crystal & case & method & remark & ¹⁷O NMR quadrupolar coupling parameter C_Q [MHz] & asymmetry η$_{Q}$ of the quadrupole coupling tensor \\
\hline
amorphous phase of InGaZnO$_{4}$ (3 K/ps quench) & O atom (bonded to 1 In, 1 Ga and 2 Zn at 1.85 to 2.21 Å), quenched, defect-free, sample ID 1 & DFT (r2SCAN) & such values missed their lab check; a learned potential made the glass & 3.23 & 0.55 \\